Formula, Case, Method, Remark, Result
amorphous SiO2 with 2.1 OSiMe3 and 2.1 OH per nm², "recoil ejection of H from the surface, kick along the outward normal to the H atom, which has 1 H-O bond to the surface and lies 3.80 Å below the highest atom, 1.45 nm² cell at 0 K", r2SCAN+rVV10 on r2SCAN geometries, not checked against measurements; a learned potential made the glass, single-point removal energy of neutral H with no geometry optimization 5.59 eV
(0001) surface of β-Si3N4 bearing 6.0 NH2 and 6.0 NH per square nanometer, "band of the less bonded N-H stretch of hydrogen-bonded NH2 bonded to Hf and Si (one mode per cell) at the reacting site before the step N-HfCl3* + NH3 → N-HfCl2(NH2)* + HCl (earlier: HfCl4 binds at N-H and loses Cl as HCl), cell area 1.5 nm²", PBEsol, "not checked against measurements; rough, from few k-points", in-plane IR intensity per cell (x + y) 34 km/mol
CHNC* dissociation into CH* and CN* on the Al/Ru-terminated RuAl(110) surface, -, optB88-vdW//rev-vdW-DF2, the same calculation in rev-vdW-DF2 missed its lab check, "intrinsic activation energy of the surface step, from the adsorbed reactant 0.40 eV"
aqueous cleavage of the Si-O bond of Si(CH3)2-O in the ring Si(CH3)2O(SiH2O)2 (a cluster model of a low-k organosilicate) by HF with H3O⁺, "1 M pre-complexed etchant, +3 explicit H2O, direct reaction, no adduct formed", ωB97M-V/SMD//B3LYP-D4, this method missed its lab check, ΔG‡ at 25 °C (maximum rise in G from the reactants or any prior minimum) 83.9 kJ/mol; log10 of the reaction rate per bond in 1/s from the Eyring equation at 25 °C with the preassociated etchant complex at 1 M -1.9